Simulation summary

r2SCAN with semicore states gives an O atom (bonded to 1 In and 2 Ga at 1.87 to 2.12 Å) in amorphous In-Ga-O with In:Ga = 1:5 (defect-free, melt-quenched sample 4) (remark: such values missed their lab check; a learned potential made the glass; the sign means little, as η is near 1) a C_Q(¹⁷O) of -3.41 MHz.
HSE06 on r2SCAN geometries predicts that an O atom (bonded to 1 Ga and 2 Zn; 3.57 Å from the defect) at an O vacancy holding one H (charge -1; as H on metal; the missing O was bonded to 1 In, 1 Ga and 1 Zn; nearest metals Zn at 2.2 Å, Ga at 2.2 Å, In at 2.5 Å, Ga at 2.8 Å and Zn at 3.1 Å) in a-InGaZnO (In:Ga:Zn = 1:4:1) (remark: such values missed their lab check; a learned potential made the glass; it may ionize in a larger cell; metals trap two of the electrons, and in HSE06 such forms are almost never as stable as charge +1; the sign means little, as η is near 1) has a C_Q(¹⁷O) of -3.54 MHz.
DFT-r2SCAN gives an O atom (bonded to 3 In and 1 Ga; 3.10 Å from the defect) at interstitial H (charge -1; as a hydroxyl; nearest metals Ga at 2.3 Å, In at 2.7 Å, In at 2.8 Å, In at 2.9 Å and In at 3.1 Å) in amorphous In-Ga oxide (In:Ga = 3:1) (remark: such values missed their lab check; a learned potential made the glass; metals trap two of the electrons, and in HSE06 such forms are almost never as stable as charge +1; includes a lasting rearrangement of the glass; the sign means little, as η is near 1) a C_Q(¹⁷O) of 2.66 MHz and a quadrupole asymmetry parameter η of 0.94.
DFT-r2SCAN predicts that an O atom (neighbours Ga at 1.90 Å (which has 4 O), Ga at 1.90 Å (4 O), In at 2.08 Å (6 O); 2.56 Å from the defect) at an O vacancy holding one H (charge -1; as H on metal; the missing O was bonded to 1 In and 2 Ga; nearest metals Ga at 1.8 Å, Ga at 2.0 Å, In at 2.4 Å, Ga at 2.8 Å and In at 3.1 Å) in amorphous In-Ga-O with In:Ga = 2:1 (remark: such values missed their lab check; a learned potential made the glass; it may ionize in a larger cell; metals trap two of the electrons, and in HSE06 such forms are almost never as stable as charge +1) has a C_Q(¹⁷O) of 5.06 MHz and a quadrupole asymmetry parameter η of 0.11.
DFT-r2SCAN predicts that an O atom (bonded to 2 Ga and 1 Zn; 2.87 Å from the defect) at an O vacancy with one H 3.4 Å away (charge +1; as H on metal; the missing O was bonded to 2 Ga and 1 Zn; the metals nearest to the vacant site are Ga at 1.7 Å, Ga at 2.0 Å, Zn at 2.1 Å, Ga at 3.3 Å and Zn at 3.4 Å) in amorphous Ga-Zn-O with Ga:Zn = 2:1 (remark: such values missed their lab check; a learned potential made the glass) has a C_Q(¹⁷O) of 5.44 MHz and a quadrupole asymmetry parameter η of 0.48.
r2SCAN with semicore states gives an O atom (bonded to 2 In and 1 Ga at 1.84 to 2.15 Å) in a-InGaZnO (In:Ga:Zn = 10:1:1) (defect-free, melt-quenched sample 7) (remark: such values missed their lab check; a learned potential made the glass) a C_Q(¹⁷O) of 5.01 MHz.
LAK on r2SCAN geometries predicts that an O atom (bonded to 1 In and 2 Ga at 1.83 to 2.17 Å) in amorphous In-Ga-O with In:Ga = 1:2 (defect-free, melt-quenched sample 6) (remark: such values missed their lab check; a learned potential made the glass) has a C_Q(¹⁷O) of -5.39 MHz.
LAK on r2SCAN geometries gives an O atom (bonded to 3 In at 2.05 to 2.08 Å) in amorphous In-Ga-O with In:Ga = 1:1 (defect-free, melt-quenched sample 5) (remark: such values missed their lab check; a learned potential made the glass) a C_Q(¹⁷O) of 5.26 MHz.